DFT results

| compound | symmetry | functional | result |
|---|---|---|---|
| BaS2F10 | C2/c | r2SCAN+rVV10 | elastic stiffness constant C44 12.9 GPa; elastic stiffness constant C55 9.3 GPa; elastic stiffness constant C66 5.2 GPa; elastic stiffness constant C15 -0.5 GPa; elastic stiffness constant C25 -0.2 GPa; elastic stiffness constant C35 0.4 GPa |
| PdRhTeO6 | P-31c | r²SCAN | formation energy -0.81 eV per atom |
| CeBr2Cl6 | C2/c | r2SCAN+rVV10 | minimum bromine–chlorine bond distance d_min 2.39 Å; minimum cerium–chlorine bond distance d_min 2.49 Å |
| SrSc2Zn9 | R-3m | r²SCAN | imaginary part of the interband dielectric function at 3 eV 15; imaginary part of the interband dielectric function at 5 eV 6.7 |